First-principles data

| crystal | system | method | remark | result |
|---|---|---|---|---|
| decomposition of surface-bound CH$_{3}$OH to surface-bound CH$_{3}$O and H on Rh(211) with 2.8 coadsorbed CH$_{2}$CHCH$_{2}$ per nm² | A = 1.07 nm² | harmonic transition-state theory on r2SCAN+rVV10//rev-vdW-DF2 | the same calculation in rev-vdW-DF2 missed its lab check on clean surfaces' barriers; any barrier to entering the layer is left out; the slab's lower magnetic state isn't used | log10 of the reactive sticking probability at 300 °C, assuming no blocking by the layer -2.2 |
| the reaction NH3* → NH2* + H* on Ir(111) precovered with 1.9 hfac per nm² | 1.61 nm² cell, hfac: hexafluoroacetylacetonate | harmonic transition-state theory on optB88-vdW//rev-vdW-DF2 | the same calculation in rev-vdW-DF2 missed its lab check on clean surfaces' barriers; any barrier to entering the layer is left out | log10 of the reactive sticking probability at 300 °C, assuming no blocking by the layer -3.1 |
| splitting of an acac ligand from adsorbed Mo(acac)3, giving adsorbed Mo(acac)2 and co-adsorbed acac, on the molybdenum (110) surface precovered with 3.4 C$_{2}$H$_{5}$ per square nanometre | 1.75 nm² cell, acac: acetylacetonate | harmonic transition-state theory on RPBE//rev-vdW-DF2 | may be too fast, as any rise to the separated fragments isn't counted | log10 of the reactive sticking probability at 300 °C, assuming no blocking by the layer -30.5 |
| elementary step WO$_{2}$* → WO* + O* on Si-terminated WSi$_{2}$(112) (tetragonal phase) at an initial O* coverage of 12.1 nm⁻² | A = 1.24 nm² | harmonic transition-state theory on RPBE//rev-vdW-DF2 | the surface itself rearranges; the layer rearranges into a higher form than its reference, and a lower one may exist; may include a further rebuilding of the surface; any barrier to entering the layer is left out; no saddle, and the path may rise further | log10 of the reactive sticking probability at 300 °C, assuming no blocking by the layer 0.0 |
| reaction Ru(chd)(CO)3* → Ru(cyclo[CH2CHCHCHCHCH])(CO)3* + H* on Al-terminated RuAl(100) precovered with 16.1 H per nm² | 1.61 nm² cell, chd: 1,3-cyclohexadiene | harmonic transition-state theory on RPBE//rev-vdW-DF2 | any barrier to entering the layer is left out; may be too fast, as any rise to the separated fragments isn't counted | log10 of the reactive sticking probability at 300 °C, assuming no blocking by the layer -16.4 |
| the reaction Ni(CH2CHCH2)(Cp)* → Ni(CH2CHCH2)* + (Cp)* on Ni-terminated δ-Ni2Si(100) (axes b < a < c) precovered with 13.4 Si per nm² | 1.05 nm² cell | harmonic transition-state theory on r2SCAN+rVV10//rev-vdW-DF2 | the same calculation in rev-vdW-DF2 missed its lab check on clean surfaces' barriers; DFT didn't follow the whole path; may be too fast, as any rise to the separated fragments isn't counted | log10 of the reactive uptake coefficient per gas-surface collision at T = 300 °C 0.0 |
| decomposition of surface-bound NiCl$_{2}$ to surface-bound NiCl and Cl on Si-terminated NiSi$_{2}$(111) bearing an Cl precoverage of 8.7 per nm² | A = 1.15 nm² | harmonic transition-state theory on RPBE//rev-vdW-DF2 | the saddle has no imaginary mode on a rigid slab; the surface itself rearranges; any barrier to entering the layer is left out | log10 of the reactive sticking probability at 300 °C, assuming no blocking by the layer -21.5 |
| reaction TiCpCl3* → Ti(cyclo[CCHCHCHCH])Cl3* + H* on Al-terminated γ-TiAl(110) precovered with 17.5 Al per nm² | A = 1.37 nm² | harmonic transition-state theory on rev-vdW-DF2 | this method missed its lab check on clean surfaces' barriers; the barrier may be too low, as DFT didn't follow the whole path; the saddle is mainly another motion than the bond's breaking; may be too fast, as any rise to the separated fragments isn't counted | log10 of the reactive uptake coefficient per gas-surface collision at T = 300 °C -5.0 |
| Al(acac)(CH$_{3}$)$_{2}$(ads) → Al(CH$_{3}$)$_{2}$(ads) + acac(ads) on Pt(111) | acac: acetylacetonate | harmonic transition-state theory on optB88-vdW//rev-vdW-DF2 | the same calculation in rev-vdW-DF2 missed its lab check on barriers; a reactant or product has no intact minimum; further bonds break past the saddle | log10 of the reactive uptake coefficient per gas-surface collision at T = 300 °C 0.0 |
| SiH$_{2}$I$_{2}$* → SiHI$_{2}$* + H* on I-precovered, Si-terminated Mo$_{3}$Si(110) (5.9 I/nm²) | A = 1.35 nm² | harmonic transition-state theory on r2SCAN+rVV10//rev-vdW-DF2 | the same calculation in rev-vdW-DF2 missed its lab check on clean surfaces' barriers; the layer rearranges into a higher form than its reference, and a lower one may exist; any barrier to entering the layer is left out | log10 of the reactive sticking probability at 300 °C, assuming no blocking by the layer -10.9 |
| dissociation of adsorbed CH$_{3}$OH into CH$_{3}$O* and H* on Ru(0001) bearing 1.3 1,5-cyclooctadiene per nm² | 1.59 nm² cell, cod: 1,5-cyclooctadiene | harmonic transition-state theory on r2SCAN+rVV10//rev-vdW-DF2 | the same calculation in rev-vdW-DF2 missed its lab check on clean surfaces' barriers; any barrier to entering the layer is left out | log10 of the reactive sticking probability at 300 °C, assuming no blocking by the layer -1.1 |
| reaction Ti(N(CH3)2)4* → Ti(CH3NCH2)(N(CH3)2)3* + H* on Si-terminated C54-TiSi2(111) precovered with 5.5 I per nm² | A = 1.82 nm² | harmonic transition-state theory on r2SCAN+rVV10//rev-vdW-DF2 | the same calculation in rev-vdW-DF2 missed its lab check on clean surfaces' barriers; the barrier may be too high, as the path starts above the reactants' lowest state; any barrier to entering the layer is left out; may be too fast, as any rise to the separated fragments isn't counted | log10 of the reactive sticking probability at 300 °C, assuming no blocking by the layer -5.0 |
| MoOCl$_{4}$* → MoOCl$_{3}$* + Cl* on I-precovered, Si-terminated tetragonal MoSi$_{2}$(112) (5.6 I/nm²) | A = 1.24 nm² | harmonic transition-state theory on r2SCAN+rVV10//rev-vdW-DF2 | the same calculation in rev-vdW-DF2 missed its lab check on clean surfaces' barriers; the surface itself rearranges; the layer rearranges into a higher form than its reference, and a lower one may exist; the search may have missed a lower arrangement of the layer; any barrier to entering the layer is left out; may be too fast, as any rise to the separated fragments isn't counted | log10 of the reactive sticking probability at 300 °C, assuming no blocking by the layer 0.0 |
| surface Al(CH$_{3}$)$_{2}$Cl splitting into Al(CH$_{3}$)Cl and CH$_{3}$, all adsorbed, on Al/Sc-terminated Al$_{3}$Sc(111) precovered with 8.6 CH$_{3}$ per nm² | A = 1.16 nm² | harmonic transition-state theory on RPBE//rev-vdW-DF2 | may be too fast, as any rise to the separated fragments isn't counted | log10 of the reactive sticking probability at 300 °C, assuming no blocking by the layer -34.0 |
| reaction Ru(CO)4* → Ru(CO)3* + CO* on Ru/Si-terminated CsCl-type RuSi(110) precovered with 16.5 Ru per nm² | A = 0.97 nm² | harmonic transition-state theory on rev-vdW-DF2 | this method missed its lab check on clean surfaces' barriers; the program warned about an electronic state; may be too fast, as any rise to the separated fragments isn't counted | log10 of the reactive uptake coefficient per gas-surface collision at T = 300 °C 0.0 |
| reaction Al(N(CH3)2)3* → Al(N(CH3)2)2* + N(CH3)2* on Al-terminated θ-CuAl2(001) precovered with 2.2 Me-amd per nm² | 1.83 nm² cell, Me-amd: N,N'-dimethylacetamidinate | harmonic transition-state theory on optB88-vdW//rev-vdW-DF2 | the same calculation in rev-vdW-DF2 missed its lab check on clean surfaces' barriers; the layer has a lower arrangement that the search missed; the layer rearranges into a higher form than its reference, and a lower one may exist; any barrier to entering the layer is left out; may be too fast, as any rise to the separated fragments isn't counted | log10 of the reactive sticking probability at 300 °C, assuming no blocking by the layer 0.0 |